Simulation summary

orthorhombic CaLaNi4In2 (space group Pmm2, No. 25), neutral La vacancy (V_{La}), periodic cell with 32 atoms by HSE => electronic density of states near the Fermi level (within about 0.4 eV) 0.519 states/eV per atom
(010) monoclinic Pd5Au2Zn2 surface (space group C2/m, No. 12), 4.0 Å slab by GGA-PBEsol => electronic density of states near the Fermi level (within about 0.2 eV) 0.629 states/eV per atom
(110) monoclinic AgAsO3 surface (space group C2/m, No. 12), 8.2 Å slab by HSE => electron affinity (EA) 3.9 eV
trigonal In2GaP2As (space group P-3m1, No. 164) by GGA-PBEsol => lowest zone-center optical phonon frequency (negative if imaginary) 67.65 cm⁻¹